We ran r²SCAN+rVV10//rev-vdW-DF2 on *CH₂CC → *CHCC + *H over Ru(0001) (remark: not checked against measurements) and found that its energy of reaction with all species adsorbed separately is -0.09 eV.
We ran rev-vdW-DF2//r²SCAN+rVV10 on the reaction O-H* + (O)2Hf(NMe2)2* → (O)3Hf(NMe2)* + HNMe2 (later ligand exchange; following O-H* + Hf(NMe2)4 → O-Hf(NMe2)3* + HNMe2 and then O-H* + O-Hf(NMe2)3* → (O)2Hf(NMe2)2* + HNMe2; the grafted Hf is bonded to three O of the surface) on monoclinic HfO₂(001) ALD starting surface with 7.6 bridging hydroxyls (OH) per nm² (1.06 nm² cell) (remark: not checked against measurements; may be largely strain) and found that its reaction energy with products at infinite separation is 0.54 eV, its reaction energy ΔE before by-product desorption, products adsorbed is -0.53 eV and its E_des of the gaseous product is 1.07 eV.
When *SiHF₂ → *SiF₂ + *H over Mo(110) is calculated with optB88-vdW//rev-vdW-DF2 (remark: not checked against measurements), the energy of reaction with all species adsorbed separately is -0.09 eV.
When the etch step (*Si)2(*SiF)GeF + H(g) → (*Si)2GeHF + *SiF• (H• breaking the Ge-Si dimer bond, from the Ge side) on Si₀.₅Ge₀.₅(100)-(2×1), with one F on each dimer atom (at a site where one Ge atom starts bonded to F at 1.74, Si at 2.40, Si at 2.41, Si at 2.46 Å, 1.22 nm² cell) is calculated with r²SCAN+rVV10 (remark: not checked against measurements; one random arrangement of the alloy), the ΔE_rxn (separated reactants → product) is -1.44 eV.
When the reaction Sn (second layer) + Ge (top layer) → Sn (top layer) + Ge (second layer) (direct exchange between the top two layers; the two bonded atoms swap places directly, with no adatom or vacancy to help) on adsorbate-free Ge(001)-(2×1) (2.56 nm² cell) is calculated with HSE06-D3(BJ)//r²SCAN+rVV10 (remark: not checked against measurements; a bare dimer is flat rather than buckled in some state), the reaction energy is -0.18 eV and the ΔE_rxn, product at the best site found is -0.27 eV.
We ran optB88-vdW//rev-vdW-DF2 on F atom transfer from adsorbed SiF₄ to the Si-terminated Mo₃Si(110) surface, leaving SiF₃* (remark: not checked against measurements) and found that its energy of reaction with all species adsorbed separately is -0.44 eV.
When SiBr₂N(CH₃)₂* dissociation into N(CH₃)₂* + SiBr₂* on the silicon-terminated (210) surface of TiSi (b < c < a setting) is calculated with rev-vdW-DF2 (remark: not checked against measurements), the energy of reaction with all species adsorbed separately is 0.21 eV.
We ran RPBE//rev-vdW-DF2 on the dissociative step CoF → Co + F with all species adsorbed on Co/Si-terminated CoSi(100) (remark: this method puts whole depositions too far uphill) and found that its energy of reaction with all species adsorbed separately is -0.06 eV.
We ran rev-vdW-DF2//r²SCAN+rVV10 on the reaction Ga(CH3)2* → GaCH3* + CH3* (decomposition of an adsorbed fragment; the group's CH3 moves to a surface Si atom that is three or more bonds from its site, and its Ga atom bonds to a surface Si atom that is two bonds from its site) at the two atoms of one dimer (Si-Ga(CH3)2 and Si-CH3) on Si(001)-(2×1) with no spectator adsorbates around the reaction site (2.36 nm² cell) (remark: not checked against measurements; a state with two lone dangling bonds may have a lower, spin-polarized form) and found that its reaction energy is -0.94 eV.
We ran ωB97M-V//r²SCAN+rVV10 on the reaction O-[C3H9Si]* + Ru(EtCp)2 → O-Ru(EtCp)* + [C3H9Si]EtCp (Ru(EtCp)2 = bis(ethylcyclopentadienyl)ruthenium) at a full inhibitor layer of (diethylamino)trimethylsilane (bound by SiMe3(NEt2) + H* → SiC3H9* + C4H11N; 2.8 per nm²), less one molecule per cell, on amorphous SiO2 with 4.1 OH per nm² (1.45 nm² cell) (remark: not checked against measurements; one patch of a glass that a learned potential made; the slab has a lower form) and found that its reaction energy with the products still adsorbed, referenced to the separated reactants is 2.70 eV and its ΔE, separated reactants → separated products is 3.71 eV.
We ran optB88-vdW//rev-vdW-DF2 on the reaction HI* → H* + I* on Al-terminated θ-CuAl2(001) precovered with 13.7 O per nm² (1.46 nm² cell) (remark: not checked against measurements; the surface itself rearranges; the layer rearranges into a lower form than its reference; an adsorbed state may be short-lived; the layer has a lower arrangement that the search missed; may include a further rebuilding of the surface) and found that its energy of reaction with all species adsorbed separately is -2.78 eV.
We ran optB88-vdW//rev-vdW-DF2 on the reaction NbBr2* → NbBr* + Br* on Si-terminated NbSi2(10-12) (remark: this method puts whole depositions too far uphill; the surface itself rearranges) and found that its energy of reaction with all species adsorbed separately is -0.01 eV.
When the process MoO(NH₃)Cl₃(a) → MoO(HCl)(NH₂)Cl₂(a) on a β-Mo₂N(001) slab terminated by Mo/N is calculated with RPBE//rev-vdW-DF2 (remark: this method puts whole depositions too far uphill), the energy of reaction with all species adsorbed separately is 1.06 eV.
We ran optB88-vdW//rev-vdW-DF2 on the dehydrogenation of CH₃CH₂OH* to CH₃CH₂O* by adsorbed N,N'-dimethylacetamidinate to form the adsorbed amidine on Rh(111) (HMe-amd: N,N'-dimethylacetamidine, Me-amd: N,N'-dimethylacetamidinate) (remark: not checked against measurements) and found that its energy of reaction with all species adsorbed separately is -0.12 eV.
We ran optB88-vdW//rev-vdW-DF2 on amidinate ligand loss from Al(CH₃CH(CH₂)CH₃)2(Me-amd)* to give Al(CH₃CH(CH₂)CH₃)2* and Me-amd* on Al/Co-terminated CoAl(110) (Me-amd: N,N'-dimethylacetamidinate) (remark: this method puts whole depositions too far uphill; the program warned about an electronic state) and found that its energy of reaction with all species adsorbed separately is -0.27 eV.
We ran RPBE//rev-vdW-DF2 on the reaction Al(N(CH3)2)2(Cp)* → Al(N(CH3)2)2* + (Cp)* on Al-terminated Al3Ti(110) (remark: this method puts whole depositions too far uphill) and found that its energy of reaction with all species adsorbed separately is -0.62 eV.